- In6Ga2PtO8 (space group Fm-3m), Hg incorporated on the In sublattice (HgIn), 1 in 12: DFT-PBEsol energy of substitution 2.8 eV
- Ca3RhZn3 (space group P-1), Ga incorporated on the Zn sublattice (GaZn) (3-fold site), 1 in 12: DFT-PBEsol energy of substitution -0.6 eV
- Sc4GaAl3N8 (space group Cm), Y incorporated on the Sc sublattice (YSc) (site 4 of 4), 1 in 8: AM05 (remark: doubtful: it includes the strain energy of another functional's geometry) energy of substitution 0.7 eV
- MgZnSSe (space group Cm), Cu incorporated on the Zn sublattice (CuZn) (site 1 of 3), 1 in 9: r²SCAN+rVV10 energy of substitution 1.9 eV